Computed values

Q: What does PET-OMat-S (machine-learned potential) give for trigonal CaYLi2Sn2 (P-3m1)?
A: The volume is 24.5 Å³ per atom.